Calculated properties

Q: What does r2SCAN+D3(BJ) give for zirconium tetrachloride [P2/c] (8 GPa)?
A: The longest Zr bond length in the first coordination shell is 2.605 Å and the volume change is -21.53 %.

Q: What does PBEsol give for ordered Sc0.4In0.2Al0.4N [C2/m] (-0.5% (010) biaxial strain)?
A: The longest Sc bond length in the first coordination shell is 2.337 Å and the strain perpendicular to the (010) plane is 0.240 %.

Q: What does PBE give for MgAl [R-3m]?
A: The ΘD (elastic) is 438.1 K.

Task: estimate the MACE-MPA-0 (machine-learned potential) result for ordered Hf0.125Zr0.875N [C2/m].
Answer: softest optical mode frequency at q = 0 (negative if unstable) 100.3 cm^-1

Task: estimate the PBEsol result for ordered ZnS0.75Te0.25 [P3m1].
Answer: average volume per atom 21 Å³/atom

Q: What does PET-OMat-S (machine-learned potential) give for ZrSnS2Se2 [C2]?
A: The average volume per atom is 33 Å³/atom.

Task: estimate the RPBE result for ordered NiGe0.5Si0.5 [Pmc21].
Answer: average volume per atom 13 Å³/atom

Q: What does PBEsol give for Zn2SnGeO6 [R3] (+3% uniaxial strain along [0001])?
A: The hole eff. mass (directional harmonic avg.) is 2.037 mₑ, the ΔE vs. the undeformed cell is 6.188 meV per atom and the longitudinal stress in uniaxial tension (+) or compression (−) is 6.559 GPa.

Task: estimate the r2SCAN+rVV10 result for ZrMoSe3Te [P3m1].
Answer: average DOS within approximately ±0.2 eV of the Fermi level 0.336 states/eV per atom

Q: What does PBE give for MnTe [P63/mmc] (+6.75% shear strain between [11-20] and [0001]) (remark: doubtful)?
A: The average DOS within approximately ±0.2 eV of the Fermi level is 0.220 states/eV per atom.

Task: estimate the r2SCAN result for IrRh2NiAl4 [Pmm2] (remark: doubtful: it includes the strain energy of another functional's geometry).
Answer: E_form -1.0 eV/atom

Task: estimate the PBE+D3(BJ) result for ordered In0.5Ga0.5S [P-3m1].
Answer: average volume per atom 24 Å³/atom

Task: estimate the LDA result for cubic barium titanate [Pm-3m] (+3% uniaxial strain parallel to [111]).
Answer: ΔE vs. the undeformed cell 10.40 meV per atom and longitudinal stress in uniaxial tension (+) or compression (−) 9.202 GPa

Q: What does PBEsol give for CaZn2P2 [P-3m1] (remark: without LO-TO splitting)?
A: The highest optical phonon frequency at Γ is 298 cm^-1.

Q: What does r2SCAN give for Zr3Si3P8 [P-6] (at 10 GPa)?
A: The calculated E_gap is 0.0 eV.

Task: estimate the PBEsol result for CuAu-ordered Ga2AsP [P-4m2] (+3% biaxial strain in the (001) plane, other dimensions held).
Answer: ΔE vs. the undeformed cell 20.04 meV per atom and average in-plane stress (tensile positive) 4.653 GPa

Q: What does LDA give for ScIn2AlO6 [R3] (remark: doubtful)?
A: The hole eff. mass (directional harmonic avg.) is 2.190 mₑ.

Task: estimate the HSE06+D3(BJ) result for Mg2AsI [R3m].
Answer: calculated E_gap 1.5 eV

Task: estimate the PET-MAD-S 1.6+D3(BJ) (machine-learned potential) result for BiSb3Se3Te3 [R3m] (-0.8% uniaxial strain parallel to [100]).
Answer: ΔE vs. the undeformed cell 0.312 meV per atom and longitudinal stress in uniaxial tension (+) or compression (−) -0.412 GPa

Q: What does r2SCAN give for Cu3TeS3Cl [R3m] (+1% (11-20) biaxial strain) (remark: doubtful)?
A: The CBM effective mass is 0.69 mₑ.

Q: What does PBE give for Zr3V9Ge10 [Cm]?
A: The average volume per atom is 15 Å³/atom.

Task: estimate the MACE-MPA-0 (machine-learned potential) result for WC-type tantalum nitride (+1.2% (0001) biaxial strain).
Answer: ΔE vs. the undeformed cell 8.105 meV per atom and average in-plane stress (tensile positive) 9.963 GPa

Q: What does PET-MAD-S 1.6 (machine-learned potential) give for GaAl6SbAs6 [Cm]?
A: The E_form is -0.5 eV/atom.

Task: estimate the PET-OMAD-S (machine-learned potential) result for Sn2S3Se [Imm2] (-1.2% uniaxial strain along [100]).
Answer: ΔE vs. the undeformed cell 0.845 meV per atom and longitudinal stress in uniaxial tension (+) or compression (−) -0.918 GPa

Q: What does MACE-MPA-0 (machine-learned potential) give for ordered Sn0.25Ge0.5Si0.25O2 [Imm2]?
A: The bulk elastic modulus is 211 GPa.

Q: What does r2SCAN give for In3Te2S [I4/mmm] (at 6 GPa)?
A: The a is 4.171 Å, the lattice constant c is 17.44 Å, the ρ is 6.915 g cm⁻³, the average nearest-neighbor distance is 2.804 Å, the shortest Te–X distance (X in the first shell) is 2.945 Å and the longest Te bond length in the first coordination shell is 3.112 Å.

Q: What does LDA give for Fe2Co2PdNi3 [Pmm2]?
A: The average DOS within approximately ±0.2 eV of the Fermi level is 0.768 states/eV per atom, the spin polarization ratio near the Fermi energy is -57.71 % and the largest local magnetic moment (spin contribution) is 2.861 μB.

Task: estimate the PBEsol result for Pb3C2Ge [P3m1].
Answer: a 3.694 Å, lattice constant c 22.21 Å, ρ 9.087 g cm⁻³, average nearest-neighbor distance 2.427 Å, shortest Pb–X distance (X in the first shell) 2.271 Å and longest Pb bond length in the first coordination shell 3.135 Å

Q: What does PET-OMAD-S (machine-learned potential) give for TaW3Si3Ge [Pmm2] (-0.8% (100) biaxial strain)?
A: The average volume per atom is 15 Å³/atom.

Q: What does PET-MAD-S 1.6 (machine-learned potential) give for Ge2C3 [R3m] (remark: doubtful: it includes the strain energy of another functional's geometry)?
A: The E_form is 0.8 eV/atom.

Q: What does PET-OMAD-S+D3(BJ) (machine-learned potential) give for chalcopyrite CuGaSe2 [I-42d] (+0.5% uniaxial strain along [001]) (remark: without LO-TO splitting)?
A: The highest optical phonon frequency at Γ is 253 cm^-1.
Experimentally, unstrained CuGaSe2 (chalcopyrite, I-42d) has a highest zone-centre phonon of 273 cm⁻¹ (single crystal, E mode, Raman).

Task: estimate the GW (G₀W₀@PBE) result for rubidium fluoride [Fm-3m].
Answer: calculated Eg (direct) 9.539 eV
In the lab, RbF (Fm-3m) shows a band gap of 10.3 eV (rock salt, mostly low-temperature values).